DFT results

Q: What does the tool for HSE06 with many-body dispersion give for monoclinic Pb3B2O6 (C2/m, #12) (scheme: MBD-FI, parts: layers)?
A: The exfoliation energy per unit area from dispersion-uncorrected HSE06 is 1.8 meV/Å².

Task: estimate the HSE06 without dispersion (on r²SCAN+rVV10's structures) result for HfSe2S (P21/m) (scheme: MBD-FI, parts: layers).
Answer: exfoliation energy per unit area from dispersion-uncorrected HSE06 -1.5 meV/Å²